Simulation summary

* NbW3Se6Te2 (P3m1, no. 156), S at the Te position (site 1 of 2), 1/8 substitution: r2SCAN meta-GGA DOS within ~0.4 eV of EF 0.249 states/eV per atom
* CaLa3Te4 (P6_3/mmc, no. 194), neutral La vacancy (site 2 of 2), 64-atom supercell: HSE06 hybrid DFT DOS within ~0.4 eV of EF 0.432 states/eV per atom
* LaIrIn4 (Pmma, no. 51), neutral La vacancy, 24-atom supercell: r²SCAN+SOC (remark: doubtful: the average over energy may be far from the value at the Fermi level itself, and can even change the other way) DOS within ~0.4 eV of EF 0.291 states/eV per atom
* Hf3Zr6N (Cmc2_1, no. 36), C at the N position, 1/4 substitution: rev-vdW-DF2 DOS within ~0.4 eV of EF 0.848 states/eV per atom
* Ta2Mo2S3Se5 (P3m1), neutral Se vacancy (site 1 of 5), 48-atom cell: TM DOS within ~0.4 eV of EF 0.422 states/eV per atom
* Ta (Im-3m, no. 229), substitutional Hf dopant, 1/32 substitution: DFT (PBEsol) DOS within ~0.4 eV of EF 1.295 states/eV per atom
* Mg2CoZn3 (R-3m, no. 166), neutral Zn on the Mg site, 24-atom supercell: DFT (PBEsol) DOS within ~0.4 eV of EF 0.464 states/eV per atom
* IrB (Pnma): DFT (PBEsol) DOS within ~0.4 eV of EF 0.131 states/eV per atom